formula; case; functional; remark; Ea,app (from the gas-phase reactant) [eV]
loss of one O atom from adsorbed HCOOH to the Ru(0001) surface, leaving CHOH* and O*, at a CO precoverage of 9.8 per nm²; periodic surface cell of 1.02 square nanometres; optB88-vdW//rev-vdW-DF2; "the same calculation in rev-vdW-DF2 missed its lab check on clean surfaces' barriers; any barrier to entering the layer is left out"; 0.28
Mo(321): SiH₃OC(CH₃)(CHC(CH₃)(O))* -> SiH₂OC(CH₃)(CHC(CH₃)(O))* + H*; -; optB88-vdW//rev-vdW-DF2; "the same calculation in rev-vdW-DF2 missed its lab check; it probably has a faster way to split"; -3.77